crystal	symmetry	measured	functional	remark	ΔHf [eV atom⁻¹]
orthorhombic AuSn	Pnma	AuSn (hexagonal, P63/mmc): formation enthalpy -30.5 kJ/mol (298 K)	HSE06	doubtful: it includes the strain energy of another functional's geometry	-0.10
orthorhombic Fe₅Zn	Cmmm	-	MACE-MPA-0 (machine-learned potential)	-	0.04